| crystal | symmetry | case | functional | remark | residual resistivity in the dilute limit [μΩ cm per at.%] |
|---|---|---|---|---|---|
| Rh-Al compound RhAl | Pm-3m | substitutional Cu impurity at the Al site | RPBE + defect scattering theory | not checked against measurements; may not be converged with the cell's size | 3.42 |